Computed values

compound, space group, case, theory, result
MnCl₂(101̄4) surface, -, "top Mn atom (originally bonded to 5 Cl) carrying 1 H (the surface has 1 Cl fewer), in-plane supercell area: 1.58 nm2", r²SCAN+rVV10, atomic charge of Mn from Bader analysis 1.36 e; outward atomic displacement of Mn -0.06 angstrom; bond length from the Mn atom to its nearest bonded surface atom 2.40 angstrom; no. of Mn-surface bonds left 4
alpha-diarsenic tritelluride, C2/m, "Mn-on-As substitution, at the 4i position with 6 Te nearest neighbours at 2.88 Å on average", r²SCAN+rVV10, Bader charge of the Mn atom in charge state +1 0.87 e; Bader charge of the Mn atom in charge state 0 0.92 e; Bader charge of the Mn atom in charge state -1 0.96 e
Al₇BN₈, Cm, "Mn-on-B substitution, ordered phase of the alloy", DFT (r2SCAN), Bader charge of the Mn atom in charge state +2 1.70 e; Bader charge of the Mn atom in charge state +1 1.64 e; Bader charge of the Mn atom in charge state 0 1.51 e; Bader charge of the Mn atom in charge state -1 1.30 e
galena (lead monosulfide), -, Mn at an interstitial site, r²SCAN+rVV10, Bader charge of the Mn atom in charge state +2 1.11 e